Fe substituting for Ni in MgNiSi3 [C2/m] (1 in 10) was studied in PBEsol, where its D(E) averaged from about 0.4 eV below to about 0.4 eV above EF equals 0.280 states/eV per atom.

P_O (next to 2 Ge) in melilite-type Ba2CuGe2O7 (1 of 28 replaced) was studied in HSE06, where its theoretical occupied-unoccupied gap equals 2.124 eV, its total spin moment ms of the cell equals 5 Bohr magnetons and its maximum local spin moment equals 0.757 Bohr magnetons.

Within r2SCAN, Ta_Nb in LaNb2Al4 [I4/mmm, No. 139] (1 of 8 replaced) is found to have a D(E) averaged from about 0.4 eV below to about 0.4 eV above EF of 0.674 states/eV per atom.

Within r2SCAN, Ba4IrS6 [R-3c, No. 167] is found to have an a-axis length of 11.83 Å, a lattice parameter c of 14.79 Å, a theoretical density of 5.187 g/cm³, an average nearest-neighbor distance ⟨dNN⟩ of 2.699 Å and an avg. distance from Ba to its 6 NNs of 3.171 Å.

The (101) surface of Ag2In2Sn [P4/mbm] (9.1 Å film) was studied in PBEsol, where its vacuum work function equals 4.08 eV.

CrIr3 [Pm-3m, No. 221] was studied in BLYP, where its D(E) averaged from about 0.2 eV below to about 0.2 eV above EF equals 0.711 states/eV per atom, its average vF equals 5.799 10⁵ m/s, its spin polarization around the Fermi energy equals 40.55 % and its maximum local spin moment equals 1.776 Bohr magnetons.

Within HSE12s, the RbHgF2Br (010) surface [P21/m, No. 11] (4.8 Å thick film) is found to have a theoretical minimum direct band gap of 4.384 eV.

Within MACE-MPA-0 (machine-learned potential), Sn_Ti in Ti3Zn3N [Fd-3m, No. 227] (1 of 12 replaced) is found to have a substitution energy of 2.66 eV.